Relaxed structures from a DFT study of these cases:
- tetrakis(dimethylamido)hafnium adsorbed on a full inhibitor layer of (diethylamino)trimethylsilane (bound by SiMe3(NEt2) → SiC7H18N* + ½ H2; 1.9 per nm²) on bare Ru(0001)
- the reaction Hf(NMe2)4 → C8H23HfN4* + H* (by C-H scission; Hf(NMe2)4 = tetrakis(dimethylamido)hafnium) at a full inhibitor layer of (diethylamino)trimethylsilane (bound by SiMe3(NEt2) → SiC7H18N* + ½ H2; 1.9 per nm²) on bare Ru(0001)
- the reaction [C7H18NSi]* + Hf(NMe2)4 → NMe2* + [C7H18NSi]Hf(NMe2)3* (Hf(NMe2)4 = tetrakis(dimethylamido)hafnium) at a full inhibitor layer of (diethylamino)trimethylsilane (bound by SiMe3(NEt2) → SiC7H18N* + ½ H2; 1.9 per nm²) on bare Ru(0001)
- the reaction Hf(NMe2)4 → Hf(NMe2)3* + NMe2* (Hf(NMe2)4 = tetrakis(dimethylamido)hafnium) at a full inhibitor layer of (diethylamino)trimethylsilane (bound by SiMe3(NEt2) → SiC7H18N* + ½ H2; 1.9 per nm²) on bare Ru(0001)
- tetrakis(dimethylamido)hafnium adsorbed on a full inhibitor layer of (diethylamino)trimethylsilane (bound by SiMe3(NEt2) → SiC7H18N* + ½ H2; 1.9 per nm²), less one molecule per cell, on bare Ru(0001)
- the reaction Hf(NMe2)4 → C8H23HfN4* + H* (by C-H scission; Hf(NMe2)4 = tetrakis(dimethylamido)hafnium) at a full inhibitor layer of (diethylamino)trimethylsilane (bound by SiMe3(NEt2) → SiC7H18N* + ½ H2; 1.9 per nm²), less one molecule per cell, on bare Ru(0001)

They can include metastable forms and reference structures, such as a clean host or a free molecule. Learned potentials proposed many of the starting structures, and made any amorphous part.

A slab (C29H78HfN7Ru100Si3), relaxed in r2SCAN+rVV10 with the first 50 atoms held:
218
Lattice="13.485 0 0 -6.7425 11.6784 0 0 0 30" pbc="T T F"
Ru 0 1.557 6
Ru 2.697 1.557 6
Ru 5.394 1.557 6
Ru 8.091 1.557 6
Ru 10.788 1.557 6
Ru -1.349 3.893 6
Ru 1.348 3.893 6
Ru 4.045 3.893 6
Ru 6.742 3.893 6
Ru 9.439 3.893 6
Ru -2.697 6.229 6
Ru 0 6.229 6
Ru 2.697 6.229 6
Ru 5.394 6.229 6
Ru 8.091 6.229 6
Ru -4.046 8.564 6
Ru -1.349 8.564 6
Ru 1.348 8.564 6
Ru 4.045 8.564 6
Ru 6.742 8.564 6
Ru -5.394 10.9 6
Ru -2.697 10.9 6
Ru 0 10.9 6
Ru 2.697 10.9 6
Ru 5.394 10.9 6
Ru 1.348 0.779 8.126
Ru 4.045 0.779 8.126
Ru 6.742 0.779 8.126
Ru 9.439 0.779 8.126
Ru 12.136 0.779 8.126
Ru 0 3.114 8.126
Ru 2.697 3.114 8.126
Ru 5.394 3.114 8.126
Ru 8.091 3.114 8.126
Ru 10.788 3.114 8.126
Ru -1.349 5.45 8.126
Ru 1.348 5.45 8.126
Ru 4.045 5.45 8.126
Ru 6.742 5.45 8.126
Ru 9.439 5.45 8.126
Ru -2.697 7.786 8.126
Ru 0 7.786 8.126
Ru 2.697 7.786 8.126
Ru 5.394 7.786 8.126
Ru 8.091 7.786 8.126
Ru -4.046 10.121 8.126
Ru -1.349 10.121 8.126
Ru 1.348 10.121 8.126
Ru 4.045 10.121 8.126
Ru 6.742 10.121 8.126
Ru 0.004 1.568 10.248
Ru 5.394 1.553 10.249
Ru -1.342 3.892 10.245
Ru 6.745 3.89 10.24
Ru 9.434 3.892 10.215
Ru 5.393 6.229 10.246
Ru 8.097 6.227 10.25
Ru -1.355 8.566 10.25
Ru 1.345 8.567 10.243
Ru 6.748 8.562 10.243
Ru 0 10.899 10.246
Ru 2.705 1.566 10.252
Ru 8.098 1.556 10.253
Ru 10.781 1.552 10.287
Ru 1.346 3.901 10.256
Ru 4.049 3.898 10.257
Ru -2.698 6.223 10.26
Ru 0.009 6.228 10.263
Ru 2.684 6.235 10.259
Ru -4.05 8.575 10.251
Ru 4.033 8.566 10.256
Ru -5.381 10.89 10.254
Ru -2.708 10.898 10.26
Ru 2.7 10.91 10.263
Ru 5.398 10.888 10.264
Ru 1.338 0.784 12.3
Ru 4.082 0.792 12.296
Ru 6.725 0.762 12.278
Ru 12.145 0.779 12.299
Ru -0.019 3.116 12.281
Ru 2.714 3.111 12.293
Ru 5.404 3.12 12.29
Ru 8.094 3.127 12.324
Ru 10.801 3.127 12.325
Ru 4.085 5.435 12.277
Ru 9.428 5.44 12.337
Ru -1.342 5.459 12.285
Ru 6.714 5.476 12.29
Ru -2.683 7.774 12.288
Ru -0.019 7.806 12.302
Ru 2.727 7.78 12.35
Ru 5.417 7.804 12.286
Ru 8.072 7.762 12.281
Ru -1.325 10.132 12.282
Ru 1.341 10.122 12.283
Ru 4.046 10.12 12.3
Ru 6.764 10.169 12.348
Ru 9.414 0.762 12.416
Ru 1.346 5.43 12.387
Ru -4.012 10.08 12.403
C 9.351 3.742 13.977
C -6.395 11.431 14.1
H 1.16 0.568 14.199
H 10.428 3.376 14.204
H 3.605 0.838 14.442
H 2.331 3.429 14.377
H 9.34 4.801 14.367
C 3.151 7.593 14.443
H 12.945 0.255 14.527
H -2.73 8.171 14.493
H -0.714 5.228 14.556
H 4.06 7.002 14.637
H -0.533 7.565 14.553
H -4.449 7.768 14.565
H 7.205 0.088 14.71
H 4.311 10.647 14.716
H 6.078 1.934 14.756
H 0.005 3.653 14.832
H 3.397 4.762 14.847
N 1.363 5.241 14.831
H 6.892 7.887 14.791
H 3.359 8.594 14.844
N -4.002 9.808 14.836
H -1.982 10.322 14.934
H 1.763 10.636 14.921
N 9.091 0.967 14.951
H 6.254 3.66 14.958
C -3.675 8.374 15.045
C 2.449 4.275 15.099
H 0.401 8.956 15.096
H 11.109 1.432 15.225
Si 8.455 2.645 15.215
C 0.03 4.699 15.179
C 0.172 7.914 15.328
Si -5.707 10.203 15.332
C 1.37 11.59 15.299
C 6.589 2.695 15.352
Si 1.746 6.91 15.414
C 3.676 0.415 15.459
C -2.909 10.596 15.464
C 6.791 8.639 15.579
H 5.732 8.907 15.612
C 10.365 0.779 15.697
C 4.144 11.039 15.731
H 4.547 0.866 15.937
H 2.79 0.749 15.997
H -0.374 7.891 16.277
H 3.48 10.354 16.26
H 5.099 11.035 16.255
H 6.27 2.62 16.4
H 5.101 4.769 16.45
H 6.638 5.644 16.38
H 3.462 3.049 16.523
C 2.537 3.63 16.475
H 5.129 6.54 16.52
H -3.44 6.791 16.461
C -3.487 7.884 16.48
H 7.043 8.18 16.538
H -2.787 10.277 16.507
H 1.71 2.938 16.647
C -0.455 4.781 16.624
H 10.251 1.118 16.734
H -1.43 4.29 16.676
C 5.641 5.626 16.848
C 1.002 11.47 16.773
C 8.987 3.284 16.914
H -0.598 5.815 16.942
H -2.565 8.244 16.936
H 0.278 10.66 16.9
H 10.062 3.433 17.022
H 0.942 0.388 17.052
H 7.281 0.707 17.14
H 8.503 4.258 17.052
H -4.322 8.172 17.123
C -5.7 10.979 17.068
C 2.218 6.93 17.246
H 0.206 4.293 17.337
H 2.56 4.357 17.288
H 1.862 11.249 17.408
H 3.177 6.454 17.461
H 2.316 7.986 17.528
H 6.941 10.582 17.64
H -4.795 10.741 17.633
H 8.646 2.645 17.735
H 1.465 6.49 17.903
H 5.109 0.748 18.213
N 5.712 5.545 18.285
H 2.785 1.601 18.494
H 7.322 6.914 18.534
H 5.7 7.641 18.633
C 6.288 6.742 18.873
C 5.342 1.259 19.159
H 6.405 1.513 19.153
N 4.531 2.446 19.341
C 3.125 2.1 19.413
H 2.512 2.992 19.559
H 8.389 5.038 19.653
Hf 5.315 4.276 19.81
H 5.177 0.526 19.966
H 6.325 6.667 19.972
H 3.631 6.952 20.009
H 2.922 1.407 20.246
H 9.127 3.587 20.337
C 8.389 4.382 20.526
N 7.071 3.835 20.759
H 2.222 6.383 20.91
C 3.321 6.451 20.928
N 3.928 5.142 21.029
H 8.754 4.962 21.388
H 7.763 2.075 21.708
H 3.59 7.095 21.779
C 7.072 2.916 21.878
H 6.077 2.485 22.03
H 2.403 4.325 22.247
C 3.497 4.447 22.224
H 3.933 3.444 22.271
H 7.373 3.403 22.818
H 3.786 4.979 23.143

A slab (C29H78HfN7Ru100Si3), relaxed in r2SCAN+rVV10 with the first 50 atoms held:
218
Lattice="13.485 0 0 -6.7425 11.6784 0 0 0 30" pbc="T T F"
Ru 0 1.557 6
Ru 2.697 1.557 6
Ru 5.394 1.557 6
Ru 8.091 1.557 6
Ru 10.788 1.557 6
Ru -1.349 3.893 6
Ru 1.348 3.893 6
Ru 4.045 3.893 6
Ru 6.742 3.893 6
Ru 9.439 3.893 6
Ru -2.697 6.229 6
Ru 0 6.229 6
Ru 2.697 6.229 6
Ru 5.394 6.229 6
Ru 8.091 6.229 6
Ru -4.046 8.564 6
Ru -1.349 8.564 6
Ru 1.348 8.564 6
Ru 4.045 8.564 6
Ru 6.742 8.564 6
Ru -5.394 10.9 6
Ru -2.697 10.9 6
Ru 0 10.9 6
Ru 2.697 10.9 6
Ru 5.394 10.9 6
Ru 1.348 0.779 8.126
Ru 4.045 0.779 8.126
Ru 6.742 0.779 8.126
Ru 9.439 0.779 8.126
Ru 12.136 0.779 8.126
Ru 0 3.114 8.126
Ru 2.697 3.114 8.126
Ru 5.394 3.114 8.126
Ru 8.091 3.114 8.126
Ru 10.788 3.114 8.126
Ru -1.349 5.45 8.126
Ru 1.348 5.45 8.126
Ru 4.045 5.45 8.126
Ru 6.742 5.45 8.126
Ru 9.439 5.45 8.126
Ru -2.697 7.786 8.126
Ru 0 7.786 8.126
Ru 2.697 7.786 8.126
Ru 5.394 7.786 8.126
Ru 8.091 7.786 8.126
Ru -4.046 10.121 8.126
Ru -1.349 10.121 8.126
Ru 1.348 10.121 8.126
Ru 4.045 10.121 8.126
Ru 6.742 10.121 8.126
Ru 0.002 1.569 10.238
Ru -1.346 3.889 10.25
Ru 4.046 3.887 10.246
Ru 6.745 3.886 10.24
Ru 9.432 3.889 10.221
Ru 2.684 6.231 10.25
Ru 5.4 6.224 10.245
Ru 1.342 8.563 10.225
Ru 4.035 8.57 10.248
Ru 6.752 8.561 10.247
Ru -0.005 10.9 10.249
Ru 2.7 10.898 10.246
Ru 2.703 1.565 10.252
Ru 5.402 1.559 10.26
Ru 8.091 1.558 10.251
Ru 10.786 1.562 10.269
Ru 1.35 3.902 10.264
Ru -2.699 6.227 10.263
Ru 0.011 6.232 10.263
Ru 8.098 6.229 10.262
Ru -4.05 8.574 10.258
Ru -1.351 8.568 10.255
Ru -5.382 10.89 10.255
Ru -2.704 10.896 10.265
Ru 5.399 10.883 10.259
Ru 9.437 0.734 12.293
Ru 1.322 0.804 12.291
Ru 4.07 0.797 12.315
Ru 6.764 0.775 12.3
Ru 12.133 0.762 12.304
Ru -0.025 3.128 12.282
Ru 2.707 3.115 12.294
Ru 5.419 3.112 12.294
Ru 10.788 3.115 12.338
Ru 9.432 5.444 12.342
Ru -1.326 5.467 12.291
Ru 4.075 5.459 12.297
Ru 6.749 5.466 12.286
Ru -2.676 7.779 12.297
Ru -0.007 7.812 12.29
Ru 2.74 7.759 12.333
Ru 5.401 7.797 12.299
Ru 8.075 7.774 12.291
Ru -1.308 10.109 12.288
Ru 1.353 10.123 12.292
Ru 4.014 10.141 12.302
Ru 6.759 10.169 12.345
Ru 8.087 3.112 12.372
Ru 1.324 5.438 12.396
Ru -4.018 10.09 12.408
C 9.322 3.791 13.99
C 3.763 6.928 14.057
C -6.53 11.515 14.056
H 0.932 0.742 14.153
H 10.388 3.377 14.206
H 9.426 4.92 14.233
H 4.157 5.847 14.178
H 4.515 0.762 14.276
H 12.757 0.257 14.485
H 1.664 3.358 14.472
H 4.6 7.518 14.485
H -2.829 8.245 14.53
H -0.574 6.117 14.632
H -4.554 7.897 14.676
N -4.049 9.942 14.781
H 2.838 0.982 14.907
N 1.38 5.398 14.867
H 10.148 0.251 14.984
H 6.831 0.899 14.961
H 6.05 3.065 15.044
H 3.114 4.215 14.973
H -0.457 4.416 15.04
H 6.758 8.093 15.003
H 0.421 8.405 14.977
C 3.811 0.544 15.118
C -3.75 8.513 15.09
H -2.015 10.289 15.104
C 2.047 4.108 15.192
H 1.956 9.223 15.155
C -0.047 5.405 15.287
Si 2.377 6.835 15.316
Si -5.742 10.39 15.321
H 1.188 11.274 15.298
H 6.579 4.707 15.37
C -2.966 10.741 15.425
C 1.36 8.388 15.54
Si 8.485 3.172 15.591
C 7.552 0.536 15.713
C 6.687 3.667 15.7
C 6.699 8.901 15.735
H 5.658 9.247 15.749
N 8.658 1.474 15.828
H 10.735 1.661 15.843
C 9.981 0.867 15.887
H 4.257 1.095 15.951
H -3.034 10.613 16.511
C 1.871 3.529 16.589
H -3.488 7.062 16.629
C -3.521 8.15 16.554
H 1.148 8.574 16.598
H 2.517 2.653 16.669
H 6.316 3.593 16.726
C -0.374 5.769 16.734
H 6.936 8.513 16.727
H 0.847 3.195 16.77
H 1.698 0.574 16.896
H 9.296 5.113 16.926
H -1.458 5.718 16.859
H -2.574 8.53 16.937
H -0.683 11.185 16.908
C 6.824 0.278 17.03
H 10.487 3.811 16.951
C 9.415 4.028 16.984
H 3.891 5.699 16.994
C 3.216 6.558 16.979
H -0.07 6.789 16.971
C -5.604 11.319 16.955
C 10.231 0.005 17.12
H 4.507 11.287 17.099
H 3.824 7.445 17.19
H -4.325 8.502 17.203
H 2.808 10.83 17.151
H -6.617 11.57 17.286
H 6.337 1.189 17.385
H 2.163 4.223 17.375
H 6.27 6.37 17.395
H 0.076 5.101 17.465
H -5.155 10.705 17.741
H 2.503 6.45 17.802
H 0.776 11.629 17.805
H 10.101 0.582 18.04
H 9.038 3.701 17.957
H 4.405 2.725 18.173
C 6.74 6.188 18.373
H 7.738 6.656 18.353
H 6.901 5.108 18.46
H 5.278 8.466 18.54
H 5.917 3.047 19.039
C 4.862 2.782 19.175
H 2.227 3.21 19.434
C 5.798 8.117 19.446
N 5.946 6.682 19.477
H 6.777 8.623 19.464
H 4.842 1.764 19.598
N 4.195 3.733 20.036
C 2.843 3.316 20.339
H 5.229 8.465 20.311
H 2.942 6.693 20.415
H 2.827 2.339 20.849
Hf 5.22 5.328 20.819
H 2.353 4.039 20.995
H 8.914 4.442 21.137
H 8.205 6.067 21.187
C 2.914 6.892 21.498
H 2.894 7.985 21.618
N 6.873 4.527 21.691
C 8.207 5.091 21.676
H 7.534 2.516 21.778
H 1.958 6.497 21.872
N 4.055 6.289 22.16
H 5.856 2.783 22.278
C 6.861 3.212 22.302
H 8.602 5.222 22.694
H 7.186 3.249 23.352
C 4.074 6.532 23.581
H 4.11 7.607 23.808
H 4.949 6.062 24.03
H 3.178 6.128 24.075

A slab (C21H54N3Ru100Si3), relaxed in r2SCAN+rVV10 with the first 50 atoms held:
181
Lattice="13.485 0 0 -6.7425 11.6784 0 0 0 25" pbc="T T F"
Ru 0 1.557 6
Ru 2.697 1.557 6
Ru 5.394 1.557 6
Ru 8.091 1.557 6
Ru 10.788 1.557 6
Ru -1.349 3.893 6
Ru 1.348 3.893 6
Ru 4.045 3.893 6
Ru 6.742 3.893 6
Ru 9.439 3.893 6
Ru -2.697 6.229 6
Ru 0 6.229 6
Ru 2.697 6.229 6
Ru 5.394 6.229 6
Ru 8.091 6.229 6
Ru -4.046 8.564 6
Ru -1.349 8.564 6
Ru 1.348 8.564 6
Ru 4.045 8.564 6
Ru 6.742 8.564 6
Ru -5.394 10.9 6
Ru -2.697 10.9 6
Ru 0 10.9 6
Ru 2.697 10.9 6
Ru 5.394 10.9 6
Ru 1.348 0.779 8.126
Ru 4.045 0.779 8.126
Ru 6.742 0.779 8.126
Ru 9.439 0.779 8.126
Ru 12.136 0.779 8.126
Ru 0 3.114 8.126
Ru 2.697 3.114 8.126
Ru 5.394 3.114 8.126
Ru 8.091 3.114 8.126
Ru 10.788 3.114 8.126
Ru -1.349 5.45 8.126
Ru 1.348 5.45 8.126
Ru 4.045 5.45 8.126
Ru 6.742 5.45 8.126
Ru 9.439 5.45 8.126
Ru -2.697 7.786 8.126
Ru 0 7.786 8.126
Ru 2.697 7.786 8.126
Ru 5.394 7.786 8.126
Ru 8.091 7.786 8.126
Ru -4.046 10.121 8.126
Ru -1.349 10.121 8.126
Ru 1.348 10.121 8.126
Ru 4.045 10.121 8.126
Ru 6.742 10.121 8.126
Ru 0.004 1.569 10.239
Ru 4.045 3.887 10.246
Ru 6.744 3.886 10.241
Ru 9.431 3.889 10.223
Ru 2.685 6.23 10.248
Ru 5.401 6.225 10.246
Ru 1.341 8.564 10.223
Ru 4.036 8.571 10.247
Ru 6.752 8.56 10.246
Ru -0.004 10.901 10.249
Ru 2.7 10.898 10.247
Ru 2.702 1.565 10.255
Ru 5.402 1.559 10.26
Ru 8.091 1.559 10.252
Ru 10.786 1.562 10.269
Ru -1.346 3.889 10.25
Ru 1.349 3.901 10.264
Ru -2.698 6.227 10.263
Ru 0.012 6.231 10.263
Ru 8.098 6.229 10.261
Ru -4.05 8.574 10.257
Ru -1.351 8.568 10.255
Ru -5.382 10.89 10.255
Ru -2.704 10.897 10.265
Ru 5.399 10.882 10.259
Ru 9.437 0.734 12.293
Ru 1.32 0.801 12.294
Ru 4.07 0.797 12.317
Ru 6.763 0.777 12.3
Ru 12.132 0.764 12.303
Ru -0.023 3.129 12.285
Ru 2.706 3.115 12.296
Ru 5.418 3.113 12.295
Ru 10.788 3.116 12.337
Ru 9.433 5.446 12.342
Ru -1.323 5.466 12.291
Ru 4.076 5.458 12.296
Ru 6.749 5.465 12.286
Ru -2.676 7.779 12.296
Ru -0.006 7.812 12.289
Ru 2.738 7.761 12.329
Ru 5.398 7.796 12.302
Ru 8.074 7.774 12.29
Ru -1.307 10.11 12.288
Ru 1.353 10.124 12.292
Ru 4.014 10.143 12.302
Ru 6.759 10.169 12.345
Ru 8.084 3.113 12.377
Ru 1.329 5.438 12.395
Ru -4.017 10.089 12.406
C 9.321 3.802 13.988
C 3.779 6.945 14.043
C -6.527 11.492 14.066
H 0.929 0.722 14.161
H 10.385 3.386 14.204
H 9.431 4.932 14.228
H 4.165 5.862 14.173
H 4.531 0.749 14.266
H 12.759 0.228 14.496
H 1.753 3.372 14.496
H 4.624 7.532 14.467
H -2.81 8.245 14.511
H -0.54 6.101 14.653
H -4.533 7.886 14.674
N -4.038 9.933 14.781
H 10.113 0.291 14.943
H 2.849 0.976 14.89
N 1.42 5.408 14.89
H 6.803 0.967 14.994
H 3.177 4.261 15.011
H 6.779 8.07 15.025
H 0.415 8.398 14.968
C 3.82 0.537 15.105
H -0.405 4.404 15.062
C -3.728 8.505 15.082
H 1.935 9.245 15.138
H -2.005 10.284 15.101
H 6.039 3.145 15.16
C 2.111 4.132 15.221
C -0.005 5.397 15.309
Si 2.398 6.864 15.312
Si -5.73 10.372 15.331
H 1.15 11.324 15.284
H 6.626 4.78 15.409
C -2.956 10.736 15.421
C 1.355 8.402 15.528
Si 8.5 3.206 15.607
C 7.531 0.581 15.725
N 8.647 1.506 15.843
H 10.725 1.675 15.828
C 6.72 3.749 15.767
C 6.716 8.878 15.757
H 5.676 9.225 15.76
C 9.965 0.886 15.865
H 4.267 1.093 15.934
C -3.478 8.134 16.54
H -3.021 10.614 16.507
C 1.937 3.549 16.618
H -3.409 7.048 16.6
H 1.142 8.588 16.586
H 2.613 2.695 16.709
H 0.923 3.182 16.785
H 6.399 3.719 16.814
C -0.335 5.76 16.755
H 6.944 8.489 16.753
H 1.708 0.573 16.879
H 10.547 3.837 16.908
H 9.351 5.133 16.925
H -1.42 5.716 16.879
H -2.54 8.539 16.921
H -0.694 11.217 16.919
C 6.823 0.3 17.048
C 9.477 4.049 16.975
H 3.966 5.788 16.963
C 3.268 6.628 16.966
H -0.026 6.777 16.995
C -5.586 11.314 16.956
H 4.503 11.273 17.026
H 2.803 10.82 17.09
C 3.486 11.672 17.072
H 3.854 7.533 17.16
H -4.288 8.453 17.199
H -6.598 11.562 17.292
H 6.354 1.207 17.437
H 2.191 4.255 17.407
H 0.108 5.087 17.486
H -5.124 10.712 17.744
H 2.573 6.504 17.801
H 0.785 11.622 17.801
H 10.113 0.548 18.006
H 9.129 3.717 17.956

A slab (C21H54N3Ru100Si3), relaxed in r2SCAN+rVV10 with the first 50 atoms held:
181
Lattice="13.485 0 0 -6.7425 11.6784 0 0 0 25" pbc="T T F"
Ru 0 1.557 6
Ru 2.697 1.557 6
Ru 5.394 1.557 6
Ru 8.091 1.557 6
Ru 10.788 1.557 6
Ru -1.349 3.893 6
Ru 1.348 3.893 6
Ru 4.045 3.893 6
Ru 6.742 3.893 6
Ru 9.439 3.893 6
Ru -2.697 6.229 6
Ru 0 6.229 6
Ru 2.697 6.229 6
Ru 5.394 6.229 6
Ru 8.091 6.229 6
Ru -4.046 8.564 6
Ru -1.349 8.564 6
Ru 1.348 8.564 6
Ru 4.045 8.564 6
Ru 6.742 8.564 6
Ru -5.394 10.9 6
Ru -2.697 10.9 6
Ru 0 10.9 6
Ru 2.697 10.9 6
Ru 5.394 10.9 6
Ru 1.348 0.779 8.126
Ru 4.045 0.779 8.126
Ru 6.742 0.779 8.126
Ru 9.439 0.779 8.126
Ru 12.136 0.779 8.126
Ru 0 3.114 8.126
Ru 2.697 3.114 8.126
Ru 5.394 3.114 8.126
Ru 8.091 3.114 8.126
Ru 10.788 3.114 8.126
Ru -1.349 5.45 8.126
Ru 1.348 5.45 8.126
Ru 4.045 5.45 8.126
Ru 6.742 5.45 8.126
Ru 9.439 5.45 8.126
Ru -2.697 7.786 8.126
Ru 0 7.786 8.126
Ru 2.697 7.786 8.126
Ru 5.394 7.786 8.126
Ru 8.091 7.786 8.126
Ru -4.046 10.121 8.126
Ru -1.349 10.121 8.126
Ru 1.348 10.121 8.126
Ru 4.045 10.121 8.126
Ru 6.742 10.121 8.126
Ru 0.003 1.57 10.239
Ru -1.346 3.889 10.25
Ru 4.046 3.886 10.245
Ru 6.744 3.886 10.242
Ru 9.431 3.889 10.222
Ru 2.684 6.23 10.248
Ru 5.4 6.225 10.245
Ru 1.341 8.564 10.224
Ru 4.036 8.571 10.247
Ru 6.752 8.56 10.246
Ru -0.005 10.901 10.249
Ru 2.7 10.897 10.247
Ru 2.703 1.565 10.254
Ru 5.402 1.56 10.26
Ru 8.091 1.56 10.253
Ru 10.786 1.562 10.268
Ru 1.35 3.902 10.265
Ru -2.698 6.227 10.262
Ru 0.012 6.231 10.264
Ru 8.098 6.229 10.261
Ru -4.05 8.574 10.258
Ru -1.352 8.568 10.255
Ru -5.382 10.89 10.255
Ru -2.705 10.896 10.265
Ru 5.398 10.883 10.258
Ru 9.437 0.734 12.294
Ru 1.321 0.803 12.293
Ru 4.069 0.797 12.316
Ru 6.763 0.777 12.301
Ru 12.133 0.762 12.305
Ru -0.022 3.13 12.285
Ru 2.707 3.116 12.295
Ru 5.418 3.113 12.295
Ru 10.789 3.116 12.335
Ru 9.434 5.446 12.34
Ru -1.324 5.466 12.291
Ru 4.075 5.458 12.295
Ru 6.75 5.464 12.287
Ru -2.676 7.78 12.296
Ru -0.007 7.812 12.289
Ru 2.739 7.761 12.329
Ru 5.398 7.795 12.301
Ru 8.074 7.775 12.291
Ru -1.309 10.11 12.288
Ru 1.352 10.124 12.292
Ru 4.013 10.142 12.302
Ru 6.758 10.167 12.344
Ru 8.084 3.113 12.38
Ru 1.328 5.438 12.4
Ru -4.019 10.09 12.408
C 9.328 3.8 13.986
C 3.781 6.942 14.041
C -6.538 11.504 14.056
H 0.924 0.729 14.156
H 10.397 3.388 14.196
H 9.435 4.93 14.226
H 4.161 5.858 14.174
H 4.513 0.753 14.269
H 12.748 0.246 14.484
H 1.709 3.377 14.513
H 4.627 7.527 14.463
H -2.825 8.251 14.53
H -0.539 6.141 14.658
H -4.549 7.894 14.668
N -4.055 9.941 14.782
H 10.054 0.248 14.924
H 2.834 0.985 14.896
N 1.411 5.419 14.893
H 6.772 1.012 15.015
H 3.152 4.249 15.004
H 6.771 8.069 15.033
H 0.425 8.412 14.962
C 3.804 0.544 15.109
H -0.428 4.441 15.061
C -3.75 8.513 15.087
H 1.948 9.254 15.131
H -2.023 10.29 15.116
H 6.065 3.223 15.206
C 2.087 4.136 15.227
C -0.015 5.427 15.312
Si 2.4 6.871 15.311
Si -5.75 10.381 15.325
H 1.088 11.341 15.3
C -2.976 10.743 15.428
H 6.704 4.838 15.457
C 1.365 8.414 15.523
Si 8.532 3.209 15.619
C 7.497 0.609 15.741
C 6.69 8.89 15.749
H 5.649 9.232 15.722
C 9.939 0.851 15.846
N 8.639 1.504 15.846
H 10.719 1.619 15.789
C 6.772 3.802 15.808
H 4.254 1.099 15.938
H -3.05 10.623 16.513
C 1.918 3.566 16.631
H -3.477 7.059 16.619
C -3.525 8.146 16.55
H 1.151 8.604 16.58
H 2.591 2.711 16.726
H 0.904 3.204 16.805
C -0.34 5.789 16.76
H 6.895 8.517 16.756
H 1.672 0.591 16.867
H 6.464 3.775 16.858
H 10.623 3.757 16.888
H 9.484 5.102 16.922
H -1.426 5.78 16.875
H -2.585 8.537 16.942
C -5.615 11.329 16.947
C 9.563 4.013 16.97
H 3.964 5.789 16.963
C 3.273 6.635 16.963
H 0.003 6.792 17.011
H 4.463 11.203 16.983
H -0.738 11.285 16.959
C 6.797 0.351 17.073
H 3.869 7.536 17.147
H 2.752 10.805 17.091
C 3.46 11.634 17.051
H -4.338 8.483 17.196
H -6.63 11.57 17.279
H 2.177 4.277 17.413
H 6.351 1.271 17.46
H 0.075 5.094 17.487
H -5.15 10.734 17.738
H 2.582 6.525 17.802
H 0.759 11.663 17.82
H 10.128 0.519 17.984
H 9.217 3.695 17.957
